Computed values

Task: estimate the PBEsol result for Cr substituting for vanadium (Cr_V) (next to 4 Ti and 4 V) in TiV2Ir (#216) (1 in 16).
Answer: density of states within about 0.4 eV of the Fermi level 0.752 states/eV per atom

Q: What does BEEF-vdW give for Ag5Cu3 (#166)?
A: The density of states within about 0.4 eV of the Fermi level is 0.288 states/eV per atom.

Task: estimate the rev-vdW-DF2 result for TiSe3 (#11).
Answer: density of states within about 0.4 eV of the Fermi level 0.255 states/eV per atom

Q: What does HSEsol give for a neutral Rh vacancy in Rh4Pt (I4/m) (30-atom cell)?
A: The density of states within about 0.4 eV of the Fermi level is 0.972 states/eV per atom.

Task: estimate the PBEsol result for a neutral vacancy on the Ti sublattice (VTi) (6-fold site) in Ti3PtC2 (#194) (48-atom cell).
Answer: density of states within about 0.4 eV of the Fermi level 0.541 states/eV per atom

Q: What does optPBE-vdW give for Ca2Mg25Sc18Ru9 (#6) (far pair)?
A: The density of states within about 0.4 eV of the Fermi level is 0.492 states/eV per atom.

Task: estimate the r2SCAN+D3(BJ) result for a neutral S vacancy in Nb2SSe3 (P-6m2) (36-atom cell).
Answer: density of states within about 0.4 eV of the Fermi level 0.629 states/eV per atom

Task: estimate the r2SCAN result for Bi3Se3O (#176) (remark: doubtful).
Answer: density of states within about 0.4 eV of the Fermi level 0.289 states/eV per atom